Calculations on a neutral O vacancy (next to 4 Ge) in SnGeO2 (P4/nmm) (32-atom cell) with DFT (LDA) yield a computed widest gap near the Fermi level of 0.378 eV and a computed gap between filled and empty levels of 0.257 eV.